Simulation summary

## amorphous In-Ga-Zn oxide (In:Ga:Zn = 2:1:1), O atom (bonded to 2 In, 1 Ga and 1 Zn; 2.91 Å from the defect) at interstitial H (charge -1; as H on metal; nearest metals In at 1.8 Å, Zn at 2.0 Å, In at 2.8 Å, In at 2.9 Å and Ga at 2.9 Å)
HSE06 on r²SCAN geometries results
remark: such values missed their lab check; a learned potential made the glass; usually not the lowest form at this charge
nuclear quadrupole coupling constant C_Q of ¹⁷O: 2.80 MHz

## amorphous InGaZnO₄ cooled from the melt at 3 K/ps, O atom (bonded to 2 In, 1 Ga and 1 Zn; to 1 In, 1 Ga and 1 Zn without the defect; 3.50 Å from the defect) at interstitial H (charge -1; as a hydroxyl; nearest metals Zn at 2.5 Å, Zn at 2.6 Å, Ga at 2.7 Å, Zn at 2.8 Å and Ga at 3.2 Å)
HSE06 on r²SCAN geometries results
remark: such values missed their lab check; a learned potential made the glass; metals trap two of the electrons, and in HSE06 such forms are almost never as stable as charge +1; includes a lasting rearrangement of the glass
nuclear quadrupole coupling constant C_Q of ¹⁷O: 1.43 MHz